DFT results

Q: What does r2SCAN give for Sn3Te4 (R-3m)?
A: The DOS within ~0.4 eV of EF is 0.463 states/eV per atom.

Task: estimate the r²SCAN+D3(BJ)-ATM result for triclinic B2C13Mo10Zr10 (P-1) (close pair).
Answer: DOS within ~0.4 eV of EF 0.427 states/eV per atom

Task: estimate the HSE06 result for an isolated sheet of GeSbTe3.
Answer: DOS within ~0.4 eV of EF 0.414 states/eV per atom

Task: estimate the PBEsol result for orthorhombic Co3MnNi5Pt7 (Imm2).
Answer: DOS within ~0.4 eV of EF 1.331 states/eV per atom, spin polarization near EF -32.18 %, Hill-averaged shear modulus GH 108.3 GPa, Young's modulus (Voigt–Reuss–Hill average) 281.7 GPa, largest atomic spin magnetic moment 3.322 μB and Hill-averaged Poisson ratio 0.301